crystal	symmetry	system	functional	result
Ni2SiO4	Fd-3m	Fe substituting for Ni, 1 in 8	r²SCAN	substitution energy -0.14 eV
Ru6RhAl7	P4/mmm	-	optB88-vdW	density of states within about 0.4 eV of the Fermi level 0.686 states/eV per atom